Computed values

Within hybrid DFT (HSE06), iridium on the zirconium site in baddeleyite (zirconia) (charge +3, spin 2, about C1 symmetry, nucleus: Zr with 7 O at 2.04 to 2.26 Å, 3.23 Å from the atom with the most spin) (remark: not checked against measurements) is found to have a quadrupole interaction constant eQV_zz/h for zirconium-91 of 23.8 MHz and an EFG asymmetry parameter η of 0.47.